Simulation summary

* Na5IBr4 (I4/mmm): r²SCAN+rVV10 enthalpy of formation -1.72 eV/atom
* BaRh6Ge4 (P-6m2): r2SCAN mean atomic volume 16.1 Å³/atom
* Ni2CuB (C2/m): r2SCAN modulus of the boron nuclear quadrupole coupling e²Qq/h 0.212 MHz, highest nuclear quadrupole resonance frequency of boron 0.106 MHz
* CaReO4Cl·2H2O (Cmcm): r2SCAN EFG tensor eigenvalue Vzz for Ca 1.91 ×10²¹ V/m², Ca-site field-gradient asymmetry parameter 0.43, modulus of the calcium nuclear quadrupole coupling e²Qq/h 1.88 MHz, highest nuclear quadrupole resonance frequency of calcium 0.395 MHz, EFG tensor eigenvalue Vzz for Re 5.61 ×10²¹ V/m², Re-site field-gradient asymmetry parameter 0.86
* Li3MgRh2O6 (C2/m): HSE06 theoretical minimum direct band gap 0.98 eV
* AgPdAuO4 (Imma): r2SCAN bandgap pressure coefficient αP 21.5 meV/GPa, theoretical volumetric deformation potential of the energy gap -2.62 eV, theoretical hydrostatic deformation potential of the lowest direct gap (dE/d ln V) -3.10 eV, incompressibility K 122 GPa
* Pu2AsO2 (P-3m1): r2SCAN plasma energy ħω_p 0.67 eV, Fermi-surface rms average of vF 0.58 ×10⁵ m/s, interconnect figure of merit ρλ 73.6 ×10⁻¹⁶ Ω m², plasma frequency along the direction where it is lowest 0.62 eV, maximum plasma frequency 0.75 eV, resistivity scaling figure of merit ρλ for the best axis 63.7 ×10⁻¹⁶ Ω m²
* InSbF4 (P21/c): HSE06 theoretical minimum direct band gap 3.90 eV, theoretical Eg (with SOC) 3.80 eV, theoretical minimum direct band gap with spin-orbit coupling 3.88 eV
* Hf8C4N (R-3m): r2SCAN real part of the dielectric function at 633 nm 3.6, imaginary part of the dielectric function at 633 nm 15
* Na3MoBr8 (C222): HSE06 magnitude of the largest Mo magnetic moment within atomic spheres 1.35 Bohr magnetons
* AgMg3(CO3)4 (C2): r²SCAN shifted to the HSE06 gap theoretical optical absorption onset relative to Eg 0.00 eV, photon energy at which the direct absorption coefficient reaches 10 μm⁻¹ 1.50 eV, absorption coefficient at 589 nm from direct transitions 9.1 per μm, maximum theoretical PV efficiency for a 0.5-micrometer-thick absorber (direct absorption only) 32.2 %
* CdUBr6 (C2/m): r²SCAN+rVV10 electron effective mass mn* (density of states) 6.4 m₀, conduction band effective density of states Nc at 300 K 4.1e+20 per cm³, energy separation to the next conduction band of the same spin 0.02 eV, opposite-spin CB edge relative to the overall CB minimum 0.87 eV, mh* 10 m₀, density of states effective mass of holes 5.3 m₀
* ScMoN2 (R-3m): r2SCAN mean atomic volume 10.5 Å³/atom
* C20H12Cl2N2Pd (P-1): r²SCAN+rVV10 shifted to the HSE06 gap photon energy at which the direct absorption coefficient reaches 1 μm⁻¹ 2.86 eV, theoretical optical absorption onset relative to Eg 0.13 eV, photon energy at which the direct absorption coefficient reaches 10 μm⁻¹ 3.00 eV, absorption coefficient at 589 nm from direct transitions 0.00 per μm, maximum theoretical PV efficiency for a 0.5-micrometer-thick absorber (direct absorption only) 6.1 %
* SrZn2AlGe (Imm2): r2SCAN (remark: metallic, and in good metals electrons carry most of the heat) B/G 1.27, longitudinal sound velocity 4.98 km s⁻¹, transverse wave speed cT 3.08 km s⁻¹, average sound velocity 3.40 km s⁻¹, Debye temperature (ΘD) 372 K, minimum lattice thermal conductivity κ_min 0.84 W/(m K)
* Y3NiIr2In3 (P-62m): r2SCAN L* value 78, CIELAB a* -2, CIELAB b* 2, chroma (C*ab) 3
* Ca5Ta4O15 (P-3c1): r2SCAN theoretical minimum direct band gap with spin-orbit coupling 3.76 eV
* La2Pd3Si2 (C2/m): r2SCAN enthalpy of formation -0.88 eV/atom
* CsMgInAs2 (C2/m): r²SCAN+rVV10 shortest Mg–As distance 2.62 angstrom, shortest In–As distance 2.65 angstrom, shortest Cs–As distance 3.66 angstrom
* Ag2SnSe3 (Fdd2): r²SCAN+rVV10 c-axis electron effective mass 0.13 m₀, conduction-band effective mass along b 0.14 m₀, effective electron mass in the a direction 0.19 m₀
* ScIBr (P21/m): r²SCAN+rVV10 net magnetic moment μ 0.00 μB/atom
* HfMn2Al5 (I4/mmm): r2SCAN L* value 79, CIELAB a* 1, CIELAB b* 1, chroma (C*ab) 1
* KBa4Np3O12 (Im-3m): r²SCAN shifted to the HSE06 gap refractive index in the long-wavelength limit 1.95, high-frequency dielectric constant ε∞ 3.81, n(589 nm) 2.00, Vd 23, photon energy at which the direct absorption coefficient reaches 1 μm⁻¹ 3.18 eV, theoretical optical absorption onset relative to Eg 0.02 eV
* Ca2CrSbO6 (P21/c): r²SCAN+U magnitude of the spin contribution to the chromium magnetic moment in the presence of SOC 2.44 Bohr magnetons, total spin magnetic moment with spin-orbit coupling 3.00 μB per formula unit
* cubic double perovskite Rb2KBiF6: r2SCAN bandgap pressure coefficient αP 9.0 meV/GPa, theoretical volumetric deformation potential of the energy gap -0.30 eV, theoretical hydrostatic deformation potential of the lowest direct gap (dE/d ln V) -0.47 eV, incompressibility K 33.2 GPa
* TbIr3B2 (P6/mmm): r2SCAN wavelength at the reflectance minimum 700 nm, reflectance at the dip 52 %
* Bi2SbTe3 (P-3m1): r²SCAN+rVV10 L* value 88, CIELAB a* 0.00, CIELAB b* -3, chroma (C*ab) 3
* CuFeAlO4 (P21): r²SCAN+U max. atomic-sphere spin moment ms 3.78 Bohr magnetons, energy difference E_non-AM − EAM between the most stable non-altermagnetic and altermagnetic orders -1.7 meV per magnetic atom
* PbInPuBr6 (P-31c): r²SCAN+U volume magnetization μ0M 0.17 T
* K2LiUTe4 (P2/m): r²SCAN+rVV10 max. atomic-sphere spin moment ms 1.71 Bohr magnetons
* ZnInF4 (P1): r2SCAN electron effective mass along an axis tilted 10 degrees from [110] 0.45 m₀, electron effective mass along an axis tilted 10 degrees from [011] 1.3 m₀, electron effective mass along an axis tilted 19 degrees from [1−11] 4.0 m₀
* C2H7BaO8P (P21/c): r²SCAN+rVV10 C46 2.3 GPa